Task: estimate the r2SCAN result for Ga1 Ir1 Rh6 (#123).
Answer: resistivity times mean free path along worst axis 13.9 ×10⁻¹⁶ Ω m²

Task: estimate the r2SCAN+SOC result for Na3AlP3O9N (P213).
Answer: valence spin splitting 0.00 meV and conduction spin splitting 0.00 meV

Task: estimate the r2SCAN result for B1 Hf6 P2 (#189).
Answer: mean Bader charge (Hf) 0.98 e, mean Bader charge (B) -1.93 e and mean Bader charge (P) -1.98 e

Task: estimate the r2SCAN+U result for Ba6 Fe4 La2 O15 (#9).
Answer: volume 16.2 Å³/atom

Task: estimate the r2SCAN result for Hf1 Mn1 S3 Tl1 (#63).
Answer: field gradient Vzz (Hf) 4.23 ×10²¹ V/m², field gradient's asymmetry (Hf) 0.93, quadrupole coupling size (Hf) 345 MHz and highest NQR line (Hf) 67.1 MHz

Q: What does r2SCAN give for Ba2Au7Sn (P-4m2)?
A: The reflectance (450 nm) is 45 %, the reflectance (550 nm) is 58 %, the reflectance (633 nm) is 59 % and the reflectance (650 nm) is 60 %.

Task: estimate the HSE06 result for Ca5 F22 Zr3 (#18).
Answer: calculated band gap 7.78 eV

Task: estimate the r2SCAN result for alpha-BBO (BaB2O4).
Answer: mean Bader charge (Ba) 1.68 e, mean Bader charge (B) 2.41 e and mean Bader charge (O) -1.62 e